Calculated properties

crystal  case  theory  remark  result
α-In$_2$Se$_3$-type monolayer AlInSe$_3$ (Se-Al-Se-In-Se, bottom to top)  relaxed from a polar start, fourfold metal below and sixfold above  r²SCAN  not checked against measurements; another form is lower than the polar one  lattice constant a 3.930 angstrom; vertical distance between the topmost and bottommost atoms 6.43 angstrom; height of the middle anion above the metals' mean 0.275 angstrom; vertical 2D polarization (up is positive) -13.62 pC/m; step in the planar-averaged electrostatic potential, upper vacuum minus lower -1.538 V
Zr-O bond breaking by acid hydrolysis (H$_3$O⁺, aqueous) in the Zr(OH)$_3$-OZr(OH)$_3$ cluster model of ZrO$_2$  2 further explicit waters, etchant at 1 mol/L, hydrolysis  ωB97M-V/C-PCM//B3LYP-D4  this method missed its lab check; includes the metal's uptake of water; the metal may hold too few waters; forms with a further bridge, which can be much lower, were left out  G(reactant complex) − G(separated reactants) at 25 °C -132.7 kJ mol⁻¹; transition-state Gibbs energy with respect to the separated reactants (Zr–O scission, 25 °C) -72.8 kJ mol⁻¹; relative Gibbs energy of the post-reaction complex (25 °C, separated reactants as zero) -79.5 kJ mol⁻¹
In-Ga-O in the amorphous phase (In:Ga at. ratio 2:1)  In atom (bonded to 6 O; 3.03 Å from the defect) at an O vacancy holding one H (charge -1; as H on metal; the missing O was bonded to 1 In and 2 Ga; nearest metals Ga at 1.8 Å, Ga at 2.0 Å, In at 2.4 Å, Ga at 2.8 Å and In at 3.1 Å)  r²SCAN  not checked against measurements; a learned potential made the glass; it may ionize in a larger cell; metals trap two of the electrons, and in HSE06 such forms are almost never as stable as charge +1; without the cell's charged background, about 0.2 eV higher per unit of positive charge; with the core hole its sign may differ  In 1s binding energy shift in the initial-state approximation, relative to the In mean in the pristine film 0.23 eV; initial-state In 1s core-level shift (CLS) from the same atom's binding energy in the pristine structure -0.04 eV
hexagonal boron nitride  aluminum–nitrogen complex ($\mathrm{Al_{B}}$–$\mathrm{N_{B}}$), at the measured lattice, charge -1, spin 1/2, about C1 symmetry  PBEsol on HSE06 geometries  this charge is never the stable one; a lower, rearranged state exists  total net spin on aluminum atoms 0.23 electrons; total net spin on boron atoms 0.48 electrons; total net spin on nitrogen atoms 0.28 electrons